{"formula": "Si", "sg": "Fd-3m, #227", "case": "Ca on an interstitial site at the 90° Lomer dislocation, Burgers vector 1/2⟨110⟩, line along ⟨110⟩, glide plane (001), core structure: 5/7 ring, one defect per 15.4 Å of line", "xc": "r²SCAN", "remark": "not checked against measurements; the crystal between the cell's cores is strongly sheared", "ε(+2/0) − E_VBM,bulk at the core [eV]": 0.45, "Fermi level above the bulk VBM at which the defect in the bulk changes between charge states +2 and +1 [eV]": 0.57}
{"formula": "Sb2Te3", "case": "Te primary knock-on atom (PKA), tetradymite structure, 6-fold coordinated by Sb, 140-atom supercell at 0 K, r2SCAN+rVV10 lattice constants, recoil ~3° from [11-20] and 45° from a bond direction, impact parameter 0.2 Å with the Te atom 4.3 Å ahead, single trajectory at 22.6 eV recoil energy", "xc": "r2SCAN molecular dynamics", "recoil atom displacement after 6.85 fs [Å]": 0.40, "recoil atom displacement after 10.74 fs [Å]": 0.62, "recoil atom displacement after 16.67 fs [Å]": 0.96, "recoil atom displacement after 24.96 fs [Å]": 1.41, "recoil atom displacement after 36.4 fs [Å]": 1.96, "recoil atom displacement after 55.67 fs [Å]": 2.57}
{"formula": "non-crystalline In–Ga–Zn oxide with [In]:[Ga]:[Zn] = 1:4:1", "case": "Ga atom (bonded to 4 O at 1.81 to 1.92 Å) (the higher in coupling of 2 such), non-defective cell, melt-quench realization 3", "xc": "r²SCAN", "remark": "such values missed their lab check; a learned potential made the glass", "C_Q(⁷¹Ga) [MHz]": 25.7, "EFG asymmetry parameter η": 0.34}
{"formula": "acid hydrolysis of the Si–Br bond in Si(SiH3)3–Br (a cluster model of halogen-etched silicon) by H3O⁺ in aqueous solution", "case": "6 extra explicit H2O, [etchant] = 1 M, associative pathway", "xc": "ωB97M-V/SMD//B3LYP-D4", "remark": "this method missed its lab check; probably too high, as the hydronium must stay beside the bond", "Gibbs free energy of activation ΔG‡ at 25 °C for the greatest climb from the reactants or any previously reached minimum [kJ/mol]": 36.7, "log10 of the pseudo-first-order Eyring rate constant per bond in s⁻¹ at 25 °C and 1 mol/L etchant": 6.4, "per-bond log_10(k_TST/L mol⁻¹ s⁻¹) at 25 °C in the dilute limit": 6.4}